Calculated properties

| Crystal | Space group | System | Method | Remark | Result |
|---|---|---|---|---|---|
| IrS2 | Pnma, no. 62 | Cl replacing S (Cl_S), Wyckoff 4c, x = 0.49, y = 0.25, z = 0.72, in the chemical potential limit that most favors the defect | r²SCAN with HSE06 band edges | further charges may be stable | E_form at the VBM (q = +1) 0.28 eV; E_form at the VBM (q = 0) 1.36 eV |
| 4H-SiC | P63mc | N on C's site next to a vacancy of C | HSE06 | - | net spin moment at charge +3 0 Bohr magnetons; net spin moment at charge +2 1 Bohr magnetons; net spin moment at charge +1 0 Bohr magnetons; net spin moment at charge 0 1 Bohr magnetons; net spin moment at charge -1 0 Bohr magnetons |
| HgMg3S4 | P-43m, no. 215 | antisite S on the Hg sublattice (S_Hg) | r²SCAN with HSE06 band edges | - | (+/2+) defect level above the top of the valence band 0.45 eV; (+/2+) defect level below the bottom of the conduction band 2.53 eV; (0/+) defect level above the top of the valence band 0.96 eV; donor ionization energy (0/+) 2.02 eV; acceptor ionization energy (-/0) 2.12 eV; (-/0) defect level below the bottom of the conduction band 0.86 eV |
| Ti2PbO6 | C2/m, no. 12 | N replacing O (N_O), crystallographic site 4i, (x, y, z) = (0.35, 0, 0.89) | HSE06 | - | (2+/3+) defect level above the top of the valence band 1.21 eV; (2+/3+) defect level below the bottom of the conduction band 1.02 eV |